Calculated properties

Crystal  Functional  Remark  ΔE_seg (reference: same defect in bulk RhAl, negative = segregation favored) [eV]
substitutional Si–V_Rh pair diffusion along the Σ3 (111)[1-10] symmetric tilt grain boundary in CsCl-type RhAl  RPBE  not checked against measurements  -2.57